{"formula": "InGa3Se3S", "case": "2D sheet", "xc": "DFT (r2SCAN)", "theoretical widest gap in the density of states around E_F [eV]": 2.240, "theoretical electronic gap between occupied and empty levels [eV]": 2.240}
{"formula": "In2Ga2P3As", "sg": "Cm", "xc": "rSCAN", "theoretical widest gap in the density of states around E_F [eV]": 0.861, "theoretical electronic gap between occupied and empty levels [eV]": 0.861}
{"formula": "double perovskite Sc2MnNiO6(0 1 0) surface", "case": "film thickness 5.3 Å", "xc": "hybrid DFT (HSE06)", "remark": "not the ground state", "CBM depth below vacuum [eV]": 3.99}
{"formula": "Sr2CoO2Cl2", "sg": "I4/mmm", "case": "neutral vacant Cl site, 35-atom supercell", "xc": "DFT (PBEsol)", "DOS near E_F (about ±0.4 eV) [states/eV per atom]": 0.409, "electron spin polarization in an energy window around E_F [%]": -77.05, "cell spin magnetic moment [μ_B]": 10.21, "maximum spin magnetic moment on a single atom [μ_B]": 1.930}
{"formula": "Au2Ag6Sb", "sg": "Immm", "case": "(010) surface, 13.0 Å film", "xc": "DFT (PBEsol)", "work function φ [eV]": 4.26}
{"formula": "IrCo6Ni", "sg": "P-6m2", "case": "neutral vacant Co site (site 2 of 2), 24-atom supercell", "xc": "MVS", "DOS near E_F (about ±0.4 eV) [states/eV per atom]": 0.873, "electron spin polarization in an energy window around E_F [%]": -66.34, "cell spin magnetic moment [μ_B]": 36.54, "maximum spin magnetic moment on a single atom [μ_B]": 1.974}
{"formula": "Ga5AlP6", "sg": "Pmm2", "xc": "SOGGA11", "theoretical widest gap in the density of states around E_F [eV]": 1.012, "theoretical electronic gap between occupied and empty levels [eV]": 1.012}
{"formula": "Ti5CuAl4(1 0 1) surface", "sg": "P4/mmm", "case": "film thickness 8.3 Å", "xc": "DFT (r2SCAN)", "surface energy σ [J m-2]": 2.21}
{"formula": "Ta2Mo3S10", "sg": "Cm", "xc": "HISS", "DOS near E_F (about ±0.4 eV) [states/eV per atom]": 0.207}
{"formula": "In3GaAs2Sb2", "sg": "Fmm2", "xc": "PET-MAD-S 1.6 (machine-learned potential)", "formation energy per atom [eV per atom]": -0.28}
{"formula": "SnGe", "sg": "P6_3/mmc", "xc": "DFT (PBEsol)", "cell volume per atom [A^3/atom]": 28.5}
{"formula": "NaAgV2O4F4", "sg": "P2/c", "case": "Mo incorporated on the vanadium sublattice, 1-in-8 replacement", "xc": "DFT (r2SCAN)", "cell spin magnetic moment [μ_B]": 1, "maximum spin magnetic moment on a single atom [μ_B]": 0.753}
{"formula": "ScAsTe", "sg": "P4/nmm", "xc": "DFT (PBEsol)", "bulk modulus B [GPa]": 80}
{"formula": "In4SbTe3", "sg": "I4/mmm", "xc": "hybrid DFT (HSE06)", "remark": "doubtful: it includes the strain energy of another functional's geometry", "formation energy per atom [eV per atom]": -0.29}
{"formula": "Sr3Zn2Al7", "sg": "C2/m", "case": "neutral vacant Sr site (16-fold site), 36-atom supercell", "xc": "HISS", "DOS near E_F (about ±0.4 eV) [states/eV per atom]": 0.302}
{"formula": "AlPSe3", "sg": "C2/m", "case": "neutral Se vacancy (next to 2 Al and 1 P), 30-atom cell", "xc": "DFT (r2SCAN)", "remark": "doubtful: the moment doesn't fit the electron count, so bands are partly filled on this k-mesh", "cell spin magnetic moment [μ_B]": 1, "maximum spin magnetic moment on a single atom [μ_B]": 0.337}
{"formula": "CoPS", "sg": "Pmn21", "case": "neutral P vacancy, 24-atom cell, from the pure elements", "xc": "hybrid DFT (HSE06)", "remark": "doubtful: it includes the strain energy of another functional's geometry", "E_form [eV]": 3.70}
{"formula": "ScNiSn", "sg": "P-62m", "case": "neutral Sn-on-Sc antisite, 27-atom supercell", "xc": "DFT (r2SCAN)", "DOS near E_F (about ±0.4 eV) [states/eV per atom]": 0.369}
{"formula": "Co7Ni2", "sg": "P-31m", "case": "(11-20) surface, 8.5 Å film", "xc": "DFT (r2SCAN)", "⟨d_NN⟩ [Å]": 2.397, "separation of the film's two opposite outermost atomic planes [Å]": 7.595, "minimum interatomic distance [Å]": 2.365}
{"formula": "CaPtP(11-20) surface", "sg": "P-6m2", "case": "film thickness 22.1 Å", "xc": "hybrid DFT (HSE06)", "work function φ [eV]": 4.02}
{"formula": "RbZn4P3", "sg": "R-3m", "case": "Sb incorporated on the P sublattice (4-fold site), 1-in-12 replacement", "xc": "DFT (PBEsol)", "ΔE_sub [eV]": 0.97}
{"formula": "Zr10Ga6N", "sg": "P-31m", "case": "(10-11) surface, 8.7 Å film", "xc": "hybrid DFT (HSE06)", "remark": "doubtful: it includes the strain energy of another functional's geometry", "surface energy σ [J m-2]": 1.90}
{"formula": "Sc3Ir2Ga4", "case": "(001) film, about 14 Å thick (on the ordered crystal's own axes), with Pb for the outermost Ga", "xc": "v2-sregTM", "DOS near E_F (about ±0.2 eV) [states/eV per atom]": 0.399}
{"formula": "LaCrP2O8", "sg": "P-3", "case": "neutral Cr-on-P antisite, 36-atom supercell", "xc": "mTASK", "cell spin magnetic moment [μ_B]": 10, "maximum spin magnetic moment on a single atom [μ_B]": 3.067}